Task: estimate the hybrid DFT (HSE06) result for Ti2AlCu (P4/mmm) (same cell size and shape as Ti2AlAg) (remark: without LO-TO splitting).
Answer: top optical phonon 327 cm-1

Q: What does DFT (PBEsol) give for Y2ZrP3 (I4/mmm) (-0.5% equibiaxial strain in (001)) (remark: without LO-TO splitting)?
A: The top optical phonon is 335 cm-1.

Task: estimate the hybrid DFT (HSE06) result for ScCoFeGe2 (I-4m2) (-2.25% biaxial strain in (001), no Poisson relaxation) (remark: without LO-TO splitting).
Answer: top optical phonon 388 cm-1

Q: What does DFT (PBEsol) give for Ni3InSn2 (P6/mmm) (remark: without LO-TO splitting)?
A: The top optical phonon is 254 cm-1.

Q: What does DFT (PBEsol) give for MoTa2W3 (P2/m) (remark: without LO-TO splitting)?
A: The top optical phonon is 231 cm-1.

Task: estimate the MACE-MPA-0 (machine-learned potential) result for Zn3Si (P6_3/mmc) (remark: without LO-TO splitting).
Answer: top optical phonon 223 cm-1

Task: estimate the DFT (PBEsol) result for PbSiO4 (Cmmm) (remark: without LO-TO splitting).
Answer: top optical phonon 754 cm-1

Q: What does MACE-MPA-0 (machine-learned potential) give for ordered LaPtSb0.25P0.75 (Imm2) (same cell size and shape as La4Pt4SbAs3) (remark: without LO-TO splitting)?
A: The top optical phonon is 283 cm-1.

Task: estimate the DFT (PBEsol) result for Ca2AgO6I (R3) (remark: without LO-TO splitting).
Answer: top optical phonon 661 cm-1

Q: What does DFT (PBEsol) give for TiNbNi2Zn2 (P-3m1) (at 20 gigapascals) (remark: without LO-TO splitting)?
A: The top optical phonon is 363 cm-1.

Q: What does hybrid DFT (HSE06) give for NiAs-type scandium monotelluride (-2% uniaxial deformation along [1-100]) (remark: without LO-TO splitting)?
A: The top optical phonon is 224 cm-1.

Q: What does DFT-LDA give for LaAuOS (Cmme) (remark: without LO-TO splitting)?
A: The top optical phonon is 455 cm-1.

Task: estimate the hybrid DFT (HSE06) result for La2AsN (P4/mmm) (remark: without LO-TO splitting).
Answer: top optical phonon 210 cm-1

Task: estimate the DFT (PBEsol) result for Sr2IrO3 (Immm) (on the lattice of Ba2IrO3) (remark: without LO-TO splitting).
Answer: top optical phonon 728 cm-1

Q: What does DFT (r2SCAN) give for Ca4Po3S (Pm-3m) (remark: without LO-TO splitting)?
A: The top optical phonon is 189 cm-1.

Task: estimate the DFT (PBEsol) result for Cs4BeBi2 (R-3m) (remark: without LO-TO splitting).
Answer: top optical phonon 649 cm-1

Q: What does PET-OMAD-S (machine-learned potential) give for AuAg (P-6m2) (remark: without LO-TO splitting)?
A: The top optical phonon is 163 cm-1.

Q: What does DFT (PBEsol) give for Sn3Pb3S2Se4 (C2) (-1% equibiaxial strain in (010)) (remark: without LO-TO splitting)?
A: The top optical phonon is 211 cm-1.

Q: What does PBEsol+D3 give for CsInO2 (R-3m) (remark: without LO-TO splitting)?
A: The top optical phonon is 464 cm-1.

Q: What does DFT (PBEsol) give for NiCu4 (I4/m) (same cell size and shape as TiCu4) (remark: without LO-TO splitting)?
A: The top optical phonon is 202 cm-1.

Q: What does SevenNet-l3i5 (machine-learned potential) give for YCuIn5 (P4/mmm) (remark: without LO-TO splitting)?
A: The top optical phonon is 112 cm-1.

Q: What does DFT (r2SCAN) give for Sr2IrPtIn4 (Amm2) (remark: without LO-TO splitting)?
A: The top optical phonon is 156 cm-1.

Task: estimate the DFT (r2SCAN) result for KAgO2 (C2/c) (+1.5% biaxial strain in (001), no Poisson relaxation) (remark: without LO-TO splitting).
Answer: top optical phonon 592 cm-1

Q: What does DFT (PBEsol) give for CaZrPt2Sn (I-4m2) (remark: without LO-TO splitting)?
A: The top optical phonon is 218 cm-1.

Task: estimate the MACE-MPA-0 (machine-learned potential) result for SrMg2Sb2O8 (R-3) (remark: without LO-TO splitting).
Answer: top optical phonon 749 cm-1

Q: What does DFT (r2SCAN) give for tetragonal yttrium dicarbide (I4/mmm) (+1% uniaxial deformation along [110]) (remark: without LO-TO splitting)?
A: The top optical phonon is 1680 cm-1.

Q: What does PBEsol+SOC give for BaZn (Pm-3m) (remark: without LO-TO splitting)?
A: The top optical phonon is 104 cm-1.

Task: estimate the DFT (r2SCAN) result for Heusler TaCo2Al (-0.75% uniaxial deformation along [110]) (remark: without LO-TO splitting).
Answer: top optical phonon 333 cm-1

Task: estimate the vdW-DF-cx result for LiTiPdAl (F-43m) (remark: without LO-TO splitting).
Answer: top optical phonon 454 cm-1

Task: estimate the DFT (PBEsol) result for ordered Mg0.5Zn0.5O (P4/mmm) (-1.5% uniaxial deformation along [110]) (remark: without LO-TO splitting).
Answer: top optical phonon 491 cm-1

Q: What does DFT (PBEsol) give for MgAgVO4 (I-4) (remark: without LO-TO splitting)?
A: The top optical phonon is 840 cm-1.

Q: What does SevenNet-l3i5 (machine-learned potential) give for Mg2GeSiAs4 (I-4) (remark: without LO-TO splitting)?
A: The top optical phonon is 349 cm-1.